According to DFT (r2SCAN), La₂PdSi₃ (Imm2) has an imaginary part of the interband dielectric function at 0.5 eV of 26, an imaginary part of the interband dielectric function at 0.75 eV of 24, an imaginary part of the interband dielectric function at 1 eV of 26, an imaginary part of the interband dielectric function at 1.25 eV of 27, an imaginary part of the interband dielectric function at 1.5 eV of 22 and an imaginary part of the interband dielectric function at 2 eV of 17. At the DFT (r2SCAN) level, Ni3Zn (C2/m) shows an imaginary part of the interband dielectric function at 3 eV of 9.8 and an imaginary part of the interband dielectric function at 5 eV of 9.4. According to DFT (r2SCAN), YRh6In5 (Cmmm) has an imaginary part of the interband dielectric function at 3 eV of 12 and an imaginary part of the interband dielectric function at 5 eV of 8.8. According to DFT (r2SCAN), La₂NiPdGe₂ (P6̄m2) has an imaginary part of the interband dielectric function at 0.5 eV of 37, an imaginary part of the interband dielectric function at 0.75 eV of 48, an imaginary part of the interband dielectric function at 1 eV of 37, an imaginary part of the interband dielectric function at 1.25 eV of 22, an imaginary part of the interband dielectric function at 1.5 eV of 20 and an imaginary part of the interband dielectric function at 2 eV of 9.1.